formula & symmetry & case & theory & remark & highest optical phonon frequency at Γ [cm^-1] \\
\hline
cubic CaMgZnAl & F$\bar{4}$3m & P = 3 GPa & PET-MAD-S 1.6 (machine-learned potential) & without LO-TO splitting & 273 \\
Cr2Sn & I4/mmm & - & PBEsol & without LO-TO splitting & 332 \\
trigonal Ga$_4$B$_2$As$_3$Sb$_3$ & P3m1 & - & r2SCAN & without LO-TO splitting & 632 \\
cubic ordered InP$_{0.75}$Sb$_{0.25}$ & P$\bar{4}$3m & - & GFN1-xTB (tight binding) & without LO-TO splitting & 325 \\
hexagonal Sc$_2$GeN & P6$_3$/mmc & - & PBEsol & without LO-TO splitting & 488 \\
cooperite (platinum monosulfide) & - & ε$_{biax}$ = -3% in the (100) plane & PET-MAD-S 1.6 (machine-learned potential) & without LO-TO splitting & 515 \\
tetragonal Mg$_2$La$_2$Pd & I4/mmm & in the Mg$_2$Sc$_2$Pd lattice & HSE06 & without LO-TO splitting & 300 \\
monoclinic selenium(IV) oxide (SeO$_2$) & C2/c & - & HSE06+D3(BJ) & doubtful: it relaxed to a cell whose proportions differ from the given one's by over 8%; without LO-TO splitting & 795 \\
trigonal ZrSSe & P$\bar{3}$m1 & - & HSE06+D3(BJ) & without LO-TO splitting & 350 \\
triclinic MgBi$_4$O$_8$ & P$\bar{1}$ & ε$_{biax}$ = -1% in the (001) plane & HSE06 & without LO-TO splitting & 596 \\
monoclinic Zn$_2$CdHgS$_3$Se & Pm & - & PET-OMAD-S (machine-learned potential) & without LO-TO splitting & 312 \\
MoCo2 & Cmcm & at 10 GPa & MACE-MPA-0 (machine-learned potential) & without LO-TO splitting & 244 \\
tetragonal dinickel boride (Ni$_2$B) & I4/mcm & ε$_{biax}$ = -1% in the (001) plane & PBEsol & without LO-TO splitting & 517 \\
CsCl-type KH & Pm-3m & +2.4% biaxial strain in the (001) plane, other dimensions held & PET-OMat-S+D3(BJ) (machine-learned potential) & without LO-TO splitting & 410 \\
cubic IrAg$_7$ & Fm$\bar{3}$m & ε$_{biax}$ = -1.5% in the (001) plane & CHGNet 0.3.0 (machine-learned potential) & without LO-TO splitting & 174 \\
Cl3F & Cmc21 & at 4 GPa & PET-OMAD-S+D3(BJ) (machine-learned potential) & without LO-TO splitting & 477 \\